Compound, Symmetry, System, Theory, Remark, Result
monoclinic TiNiY2O6, No. 14, -, r2SCAN+U, -, mean phonon frequency (Y) 179 cm-1; mean phonon frequency (Ni) 228 cm-1; mean phonon frequency (Ti) 327 cm-1; mean phonon frequency (O) 425 cm-1
C14 CeOs2, P63/mmc, -, PBEsol+SOC, -, plasma energy (a) 2.2 eV; plasma energy (c) 3.2 eV
K2WO4, C2/m, electrons, HSE06+SOC, -, Seebeck coefficient at 900 K (doping 1e+18 per cm³) -580 μV/K; Seebeck coefficient at 900 K (doping 1e+19 per cm³) -383 μV/K; Seebeck coefficient at 900 K (doping 1e+20 per cm³) -197 μV/K; Seebeck coefficient at 900 K (doping 1e+21 per cm³) -72 μV/K
monoclinic Hf3Mn2S8, No. 12, T = 300 K, r2SCAN meta-GGA, -, frequency below which heat is carried (50%) 35 cm-1; frequency below which heat is carried (90%) 101 cm-1
HfSiSe, P4/nmm, -, r2SCAN+SOC, "The undoped crystal's own electrons and holes change the coefficient by 10 μV/K or more up to 10²¹ per cm³ at 300 K, up to 10²¹ at 600 K and up to 10²¹ at 900 K, and the second set's often at heavier doping and lower temperature too. Those values, of which some even have their sign reversed, hang on the overlap, and on giving electrons and holes the same relaxation time. r2SCAN can close a real gap. HSE06 gives these bands no gap", undoped Seebeck coefficient with scattering by density of states (300 K) 5 μV/K; undoped Seebeck coefficient with scattering by density of states (600 K) 11 μV/K; undoped Seebeck coefficient with scattering by density of states (900 K) 16 μV/K
tetragonal ordered BeSe0.5S0.5, No. 122, T = 600 K, r2SCAN meta-GGA, -, lattice thermal conductivity (a) 23 W/(m K); lattice thermal conductivity (b) 23 W/(m K); lattice thermal conductivity (c) 27 W/(m K)
rhombohedral Sn2Ni2NbSc, No. 160, -, r2SCAN meta-GGA, signs depend on the cell's orientation, piezoelectric stress coefficient (e15) -0.19 C/m²; piezoelectric stress coefficient (e22) -0.33 C/m²; piezoelectric stress coefficient (e31) -0.14 C/m²; piezoelectric stress coefficient (e33) 0.02 C/m²
orthorhombic TlHCO2 (thallium(I) formate), No. 52, hole carriers, r2SCAN+SOC, -, Seebeck coefficient at 600 K (doping 1e+18 per cm³) 664 μV/K; Seebeck coefficient at 600 K (doping 1e+19 per cm³) 466 μV/K; Seebeck coefficient at 600 K (doping 1e+20 per cm³) 270 μV/K; Seebeck coefficient at 600 K (doping 1e+21 per cm³) 96 μV/K